DFT results

Compound  Space group  Case  Theory  Remark  Result  lab value
a (110) superlattice of rutile TiO2 and HfO2  -  1 and 3 cation planes in turn, stress-free, space group Pm, the ideal rutile cell's axes a ≤ b  r2SCAN+rVV10  not checked against measurements; the cell is polar, so this may be a frozen ferroelectric's response; undoped rutile TiO2 comes out much too soft  ionic polarisation using formal charges 8.7 μC cm⁻²  -
conversion of adsorbed CH₃N(C)CH₂CHCH₂ and adsorbed oxygen into adsorbed CH₃N(C)CH₂CCH₂ and adsorbed OH on Ni(111)  -  -  rev-vdW-DF2  not checked against measurements  surface reaction energy ΔE, each adsorbate in its own cell 0.32 eV  -
O₂-based thermal ALD of ruthenium from [Ru(acac)2(CO)₂] on Ru(0001)  -  doses: 10 Pa for 2 s then 100 Pa for 10 s, with 5 s purges, acac: acetylacetonate  a mean-field microkinetic model on optB88-vdW//rev-vdW-DF2 (worse than guessing on published processes)  this model missed its lab check; the model has no sink for the precursor's carbon, so any that stays limits growth; self-limited growth  net Ru atom uptake per ALD cycle at 200 °C 1.9 atoms/nm²; net Ru atom uptake per ALD cycle at 300 °C 2.4 atoms/nm²; net Ru atom uptake per ALD cycle at 400 °C 2.9 atoms/nm²  -
Al at the Σ11 symmetric tilt grain boundary of bcc Mo with boundary plane (113) and tilt axis [11̄0]  -  substituting for Mo 1.5 Å from the boundary plane, one solute atom per 0.99 nm²  DFT-r2SCAN  this method missed its lab check  solute segregation energy, referenced to a substitutional site in bulk Mo (negative values favour segregation) -0.14 eV  -
rock-salt ZrN  Fm3̄m  -  RPBE  -  lattice constant a 4.619 Å  a = 4.6 Å (fcc)
zinc-blende SiC  -  V_Si-O_C associate, 3C polytype, charge -1, spin 1/2, about Cs symmetry, nucleus: Si with 4 C at 1.88 to 1.89 Å, 4.63 Å from the atom with the most spin, mean of 2 alike  DD-PBE0 on HSE06 geometries  -  spin-up minus spin-down electron count in the atom's Voronoi cell 0.005 electrons  -
gaseous SeH(SiH3)  -  name: hydrido(silyl)selenium  ωB97X-D3(BJ)  -  Se–H distance (center to ligand) 1.463 Å; distance between Se and Si 2.268 Å; H–Se–Si angle 93 deg  -
interstitial O at the Σ5 (310)[001] symmetric tilt grain boundary in fluorite CoSi2  -  1.12 solute atoms per nm²  DFT-r2SCAN  a lower structure may exist  minimum O-Si distance 1.71 Å; O solute Bader net charge -1.79 e; segregation-induced normal expansion of the grain boundary, relative to the undecorated boundary 0.03 Å  -
HF/Cu(111) adsorption system  -  -  detailed balance with unit sticking on optB88-vdW//rev-vdW-DF2  the same calculation in rev-vdW-DF2 missed its lab check on binding energies  lg(k_des/s⁻¹) at T = 200 °C 11.7; lg(k_des/s⁻¹) at T = 300 °C 11.9; lg(k_des/s⁻¹) at T = 400 °C 12.0  -
Si(nPr)Cl3 adsorbed on bare Cu2O(111)  -  coverage 0.81 per nm², intact  HSE06-D3//r2SCAN+rVV10  not checked against measurements; at best metastable, as a reacted form is lower in r2SCAN+rVV10  adsorbate binding energy Eb (more negative = stronger binding) -1.39 eV  -
α-Ga₂O₃  R3̄c  Pd_Ga defect  r2SCAN with HSE06 band edges  a further charge may be stable  maximum stable charge state 1 e; lowest stable charge state -1 e  -
gaseous In(O2CH)3  -  name: tris(formato)indium  binary-encounter-Bethe (BEB) theory on Hartree-Fock orbitals with an ωB97M-V threshold  not checked against measurements  total ionization cross section at an incident electron energy of 100 eV 16.6 Å²; total ionization cross section at an incident electron energy of 200 eV 14.7 Å²; total ionization cross section at an incident electron energy of 500 eV 9.38 Å²; total ionization cross section at an incident electron energy of 1000 eV 5.90 Å²  -